| compound | symmetry | case | method | remark | ground-state Bader charge of Si [e] | shift in the QTAIM atomic charge of Si from its value in the defect-free crystal [e] |
|---|---|---|---|---|---|---|
| 4H-SiC | P63mc | vacancy–phosphorus complex (V_C–P_Si), 4H polytype, charge +1, on the C site with 4 Si at 1.88 to 1.90 Å and the Si site with 4 C at 1.89 to 1.90 Å, atom: Si with 3 C at 1.86 to 1.88 Å, 1.9 Å from the defect | r2SCAN meta-GGA | the vacancy's electrons may be shared out unevenly | 2.16 | -0.58 |